## alpha-GaN, manganese replacing gallium next to aluminum replacing gallium, charge +1, spin 3/2, about C1 symmetry, nucleus: Ga with 4 N at 1.94 to 2.00 Å, 3.2 Å from the atom with the most spin
PBEsol on HSE06 geometries results
quadrupole coupling eQVzz/h of ⁶⁹Ga: 15.7 MHz
net spin on the atom (in its Voronoi cell): 0.013 electrons

## beta-Ga₂O₃, zinc replacing gallium next to calcium replacing gallium, charge -1, spin 1/2, on the Ga site with 4 O at a mean 1.84 Å and the Ga site with 6 O at a mean 2.00 Å, about C1 symmetry, nucleus: Ga with 4 O at 1.83 to 1.87 Å, 3.43 Å from the atom with the most spin
PBEsol on HSE06 geometries results
quadrupole coupling eQVzz/h of ⁶⁹Ga: -16.9 MHz
net spin on the atom (in its Voronoi cell): -0.001 electrons